Simulation summary

- Ga<sub>5</sub>AlN<sub>6</sub> (P31m): PW91 calculated bandgap 2.1 eV
- smithsonite (ZnCO<sub>3</sub>): PBE+D3(BJ) electron effective mass 0.69 m_e